crystal; space group; functional; largest atomic moment [μB]; magnetisation [T]; lead of parallel spins over the best other order [meV per magnetic atom]
monoclinic chromium titanium chloride (CrTiCl4); C2/c; r²SCAN+U+rVV10; 3.44; 0.00; -31